Calculated properties

DFT-r2SCAN gives an O atom (bonded to 1 In and 2 Ga; 2.87 Å from the defect) at an O vacancy holding one H (charge +1; as H on metal; the missing O was bonded to 2 In and 1 Ga; nearest metals Ga at 1.5 Å, In at 2.2 Å, In at 2.7 Å, Ga at 3.5 Å and Ga at 3.6 Å) in amorphous InGaZnO4 cooled from the melt at 270 K/ps (remark: such values missed their lab check; a learned potential made the glass) a ¹⁷O NMR quadrupolar coupling parameter C_Q of 5.67 MHz and a quadrupole asymmetry parameter η of 0.56.